{"formula": "transition state in the aqueous cleavage of the Ge-H bond of GeH(SiH3)2-H (a cluster model of SiGe) by HF with H3O⁺", "case": "3 further explicit waters, etchant at 1 mol/L, its parts already together, direct path with no adduct; at this point: Ge-F forms, Ge-H breaks and 3 H transfers", "xc": "ωB97M-V/SMD//B3LYP-D4", "Ge-H Wiberg bond order (bond to the leaving group)": 0.41, "intrinsic atomic orbital charge on the central Ge [e]": 0.30, "intrinsic atomic orbital charge on the leaving H [e]": -0.16, "Ge-F Wiberg bond order (forming bond)": 0.22}